Calculated properties

| compound | space group | case | expt. | functional | remark | result |
|---|---|---|---|---|---|---|
| Ba3SiO5 (tribarium silicate) | I4/mcm | Au atom occupying a Si lattice site (Au_Si), substituted fraction x = 1/4 | - | PET-OMat-S (machine-learned potential) | - | substitution energy 10.25 eV |
| monoclinic arsenic tritelluride | - | Cr atom occupying a Te lattice site (Cr_Te) (site 3 of 3), substituted fraction x = 1/18 | - | r2SCAN+D3(BJ) | doubtful: the moment doesn't fit the electron count, so bands are partly filled on this k-mesh | total spin moment per cell 3 μ_B; largest single-site spin moment (m_max) 3.414 μ_B |
| BiIr4Sb3Se4 | R3 | - | - | PET-MAD-S 1.6 (machine-learned potential) | - | GH 73.89 GPa; E_Hill 183.5 GPa; highest zone-center phonon frequency of the computed cell 224.5 cm⁻¹; IrBiSe–IrSbSe mixing energy (P213 endmembers as reference) 1.561 meV per atom; isotropic Poisson ratio (VRH) 0.242; longitudinal sound velocity vl (polycrystalline) 4.412 km/s |
| AsCd2Cs4Mg2Sb3 | Fmm2 | - | - | PET-OMat-S (machine-learned potential) | - | average volume per atom 36.6 A^3/atom |
| As3TaW | C2/m | (1 0 0) surface, 5.5 Å thick film | - | HSE12s | - | work function Φ 5.05 eV |
| LaN2OTa | Pmc2_1 | neutral O interstitial (O_i), 40-atom cell, chemical potentials of the pure elements | - | DFT (r2SCAN) | - | formation enthalpy -0.45 eV |
| Sr2CaPd4Sb3 | P-4m2 | neutral Sb vacancy (5-fold site), 30-atom cell | - | DFT (r2SCAN) | - | average outward breathing displacement of the defect's nearest neighbours -0.601 Å; largest atomic shift in the host crystal 1.914 Å |
| ClO4Sb3 | P2/c | neutral H interstitial defect (H_i), 32-atom cell, chemical potentials of the pure elements | - | DFT (r2SCAN) | doubtful: a missing or small moment may come from starting with too little spin, or none | formation enthalpy 1.60 eV |
| C2HfS2Sc3 | P3m1 | (11-20) surface, 8.5 Å thick film | - | r2SCAN+D3(BJ)+SOC | - | work function Φ 3.33 eV |
| Co4Pt4Ni | I4/mmm | (110) surface, 11.2 Å film | - | DFT-PBEsol | - | work function Φ 5.22 eV |
| Hf5Te4 | I4/m | (1 1 0) surface, 7.5 Å thick film | - | hybrid DFT (HSE06) | doubtful: it includes the strain energy of another functional's geometry | γ_surf 0.51 J m⁻² |
| H3ILiN | P2_1 | neutral H vacancy (V_H) (site 1 of 3), 24-atom supercell | - | HSE06+D3(BJ) | doubtful | theoretical maximum gap around the Fermi energy 2.554 eV |
| Al2Cu3Pd4 | P-3m1 | (11-20) surface, 8.4 Å thick film | - | hybrid DFT (HSE06) | - | work function Φ 4.60 eV |
| AsCuIn2S2 | I-4m2 | (1 0 0) surface, 4.1 Å thick film | - | MACE-MPA-0+D3(BJ) (machine-learned potential) | - | γ_surf 0.53 J m⁻² |
| GeInTe3 | P2_1/m | (0 1 0) surface, 6.4 Å thick film | - | r2SCAN+D3(BJ)+SOC | - | work function Φ 5.30 eV |
| S3SeSnTi | P3m1 | neutral Ti vacancy (V_Ti) (next to 3 S and 3 Se), 36-atom supercell | - | PBE0 | - | theoretical maximum gap around the Fermi energy 1.512 eV; theoretical HOMO-LUMO gap 1.512 eV |
| Cu3Al | I4/mmm | - | - | vdW-DF-cx | - | density of electronic states g(E) within roughly 0.4 eV on either side of the Fermi level 0.292 states/eV per atom |
| γ-CdH2O2 | - | Ag atom occupying a Cd lattice site (Ag_Cd), substituted fraction x = 1/6 | - | MS-B86bl | doubtful: it includes the strain energy of another functional's geometry | substitution energy 2.61 eV |
| IrMnNbRu | F-43m | - | - | DFT-PBEsol | - | E_f -0.21 eV per atom |
| RhPt4Al5 | P4/m | neutral N interstitial, 30-atom cell, from the pure elements | - | r2SCAN+SOC | doubtful: it includes the strain energy of another functional's geometry | formation enthalpy 1.22 eV |
| Ca5MnSe6 | C2/m | As atom occupying a Se lattice site (As_Se) (site 2 of 2), substituted fraction x = 1/18 | - | r2SCAN+rVV10 | - | total spin moment per cell 14 μ_B; largest single-site spin moment (m_max) 4.629 μ_B |
| Ca2Co4Ge3P | P4mm | neutral Co vacancy (V_Co) (next to 4 Ge), 40-atom cell, chemical potentials of the pure elements | - | DFT-PBEsol | - | formation enthalpy 1.06 eV |
| CsK2O8P2Sc | P-3m1 | - | a = 5.484, c = 7.916 Å (glaserite type) | DFT (r2SCAN) | - | length of lattice vector a 5.507 Å; c 7.863 Å |
| Al2Ga2N3P | R3m | (11-20) surface, 4.9 Å thick film | - | DFT-PBEsol | - | valence band maximum below the vacuum level 4.94 eV |